1. MnRuCoAl (F-43m): DFT-r2SCAN lowest optical phonon frequency at Γ (imaginary shown as negative) 205.8 cm⁻¹
2. Hf2TiC3 (I4/mmm): DFT-HSE06 lowest optical phonon frequency at Γ (imaginary shown as negative) 138.6 cm⁻¹